When the neutral point defect V_Zn in ordered Mg0.25Zn0.75O in Pm-3m (cell size N_atoms = 32) is calculated with DFT (PBE), the net μ_spin per cell is 1.902 μ_B and the maximum atom-resolved spin moment is 0.123 μ_B. When the (1 0 0) ordered PdGe0.5Si0.5 surface in Pmma (4.9-Å-thick slab) is calculated with DFT (PBEsol), the electron work function is 4.8 eV. We ran RPBE on a film, in (10-10) orientation, of Al (aluminium) (thickness t ≈ 7 Å) and found that its electron work function is 3.9 eV. We ran PET-MAD-S 1.6 (machine-learned potential) on the (10-10) CdAl surface in R-3m (6.0-Å-thick slab) and found that its γ_surf is 0.7 J/m². When the neutral point defect V_Fe in ScFeGe in P31m (27-atom simulation cell, with respect to the elemental phases) is calculated with DFT (PBE), the defect formation energy is 0.9 eV. We ran SevenNet-0 (machine-learned potential) on HfZrS2O2 in Cmmm and found that its ΔHf is -2.4 eV atom⁻¹. When the (010) surface of Si3GeC2 in Cc (15.1 Å film) is calculated with HSEsol, the E_vac − E_VBM is 5.3 eV. When PtBi2 (platinum dibismuthide) in I4/mmm is calculated with DFT (PBE), the ΔHf is -0.1 eV atom⁻¹. We ran DFT (PBEsol) on the (001) surface of Ag in Fm-3m (10.3 Å film) and found that its N(E) within ~0.2 eV of EF is 0.257 states/eV per atom. When the (11-20) ordered Mg0.5Zn0.5O surface in R-3m (9.0-Å-thick slab) is calculated with DFT (PBE) (remark: doubtful: it includes the strain energy of another functional's geometry), the γ_surf is 1.7 J/m². We ran PBE0 on the point defect N_O (next to 3 In and 1 Zn) in CdZnIn4O8 in I-4m2 (1/16 substitution) and found that its calculated widest band gap in the vicinity of the Fermi level is 1.192 eV, its calculated HOMO-LUMO energy gap ΔEHL is 0.000 eV, its net μ_spin per cell is 1 μ_B and its maximum atom-resolved spin moment is 0.527 μ_B. We ran PBE+D3(BJ) on NbSeSBr2 in Cm (remark: doubtful) and found that its electron band mass is 1.35 m0.